Computed values

When SnSiO4 (space group F-43m) is calculated with PBE+D3 (remark: doubtful), the direction-averaged hole mass m_h (harmonic mean) is 2.137 mₑ.

We ran GGA-PBEsol on a sheet of MoTe2 (+3% biaxial strain in its plane) (remark: doubtful) and found that its electronic density of states near the Fermi level (within about 0.2 eV) is 0.263 states/eV per atom.

We ran PET-OMAD-S (machine-learned potential) on SnSi3 (space group P-3m1) and found that its volume is 23.2 Å³/atom.

We ran MACE-MPA-0+D3(BJ) (machine-learned potential) on Na2BiSbO4 (space group P1) and found that its formation energy from the elements is -1.66 eV per atom.

When Ti2CS2 (space group I4/mmm) (biaxial ε_∥ = -0.5%, (001) plane) is calculated with LDA (remark: doubtful), the electronic density of states near the Fermi level (within about 0.2 eV) is 0.273 states/eV per atom.

When MgZn4O5 (space group P3m1) (biaxial ε_∥ = -0.5%, (0001) plane) is calculated with rigid-ion Morse (force field), the volume is 11.7 Å³/atom.

When LiAlPCl (space group P63mc) is calculated with GGA-PBE (remark: doubtful: it includes the strain energy of another functional's geometry), the formation energy from the elements is -0.27 eV per atom.

We ran B3LYP on In3Ga2P3As2 (space group R3m) (at a pressure of 4 GPa) and found that its calculated smallest direct gap is 1.376 eV.

We ran GGA-PBEsol on InGa3As4 (space group P-4m2) and found that its volume is 24.0 Å³/atom.

We ran GFN1-xTB (tight binding) on WMoS2Se2 (space group P3m1) (biaxial ε_∥ = +2%, (0001) plane) and found that its energy relative to the unstrained structure is 8.505 meV/atom and its avg. in-plane stress (+ = tension) is 3.615 GPa.

When SnZnSi2O6 (space group C2/c) is calculated with SCAN (remark: doubtful: it includes the strain energy of another functional's geometry), the formation energy from the elements is -2.39 eV per atom.

We ran GGA-PBEsol on an isolated sheet of PbSe (-1.2% in-plane biaxial strain) and found that its m_e* is 0.11 mₑ.

When Zn3As2 (space group Pn-3m) is calculated with LDA, the electronic density of states near the Fermi level (within about 0.2 eV) is 0.223 states/eV per atom.

We ran PET-MAD-S 1.6 (machine-learned potential) on Ga2AlN3 (space group Immm) and found that its bulk elastic modulus is 263 GPa.

We ran SevenNet-0 (machine-learned potential) on Ca3In2P4 (space group Pnnm) and found that its lowest zone-center optical phonon frequency (negative if imaginary) is 38.72 cm⁻¹.

We ran LDA on La2AuCoSb4 (space group P-4m2) and found that its formation energy from the elements is -0.68 eV per atom.

In the lab, Fe3Al (Fm-3m) shows an ordered moment of 2.18 μB (DO3, for Fe, 300 K, Fe_II site, spin moment, corrected to perfect atomic order). We ran GGA-PBEsol on Fe3Al (space group Fm-3m) and found that its electronic density of states near the Fermi level (within about 0.2 eV) is 0.863 states/eV per atom, its average Fermi velocity is 2.497 10⁵ m/s, its DOS spin polarization near E_F is -36.69 % and its maximum local spin moment is 2.335 μB.

When Pb2AuTaO6 (space group Fm-3m) is calculated with SevenNet-l3i5 (machine-learned potential), the formation energy from the elements is -1.27 eV per atom.

We ran rev-vdW-DF2 on WS3 (space group P4/nmm) (remark: without LO-TO splitting) and found that its highest phonon wavenumber at q = 0 (without LO–TO splitting) is 528 cm⁻¹.

When MnFe3Ni12 (space group P4/mmm) (+0.8% biaxial strain in the (001) plane) is calculated with GGA-PBEsol, the net spin moment is 1.21 μB/atom.

When CdZnSnO4 (space group Pmma) (+3% uniaxial strain along [001], other dimensions held) is calculated with GGA-PBEsol, the mean nearest-neighbour distance is 2.054 Å, the minimum distance from Sn to its nearest neighbors is 2.004 Å and the largest Sn–ligand distance in the first coordination shell is 2.155 Å.

We ran CHGNet 0.3.0 (machine-learned potential) on NaLiNb2O6 (space group R3) (+2% biaxial strain in the (0001) plane) and found that its energy relative to the unstrained structure is 3.395 meV/atom and its avg. in-plane stress (+ = tension) is 2.193 GPa.

We ran GGA-PBE on Ba2AlTaO6 (space group Fm-3m) and found that its lowest zone-center optical phonon frequency (negative if imaginary) is 130.5 cm⁻¹.

When HgZnSTe (space group R3m) (at a pressure of 8 GPa) is calculated with PET-MAD-S 1.6 (machine-learned potential) (remark: without LO-TO splitting), the highest phonon wavenumber at q = 0 (without LO–TO splitting) is 340 cm⁻¹.

We ran optB88-vdW on InGaN2 (space group R-3m) (at 4 GPa) and found that its volume is 11.4 Å³/atom.

We ran GGA-PBEsol on SnWO5 (space group Pmc21) (fixed TiWO5 cell) and found that its mean nearest-neighbour distance is 1.862 Å and its average nearest-neighbor distance at the 5-coordinate Sn site is 2.011 Å.

We ran LDA on Ge3S2Te (space group P-3m1) and found that its formation energy from the elements is -0.22 eV per atom.

When Ta2NbN3 (space group P-62m) (+3% uniaxial strain along [0001], other dimensions held) is calculated with GGA-PBE, the calculated VBM–CBM gap is 0.00 eV.

When ReMoO6 (space group P21/m) is calculated with GGA-PBE, the electronic density of states near the Fermi level (within about 0.4 eV) is 0.174 states/eV per atom.

We ran MACE-MPA-0 (machine-learned potential) on Ta2S5 (space group Cmmm) and found that its formation energy from the elements is -0.63 eV per atom.

In the lab, Cr3B4 (Immm) shows a band gap of 0 eV (metallic, no gap). We ran MS2 on Cr3B4 (space group Immm) and found that its calculated VBM–CBM gap is 0.00 eV.

When Cs3K2Cl5 (space group P4/mmm) is calculated with HSE06@PBE, the calculated smallest direct gap is 6.200 eV.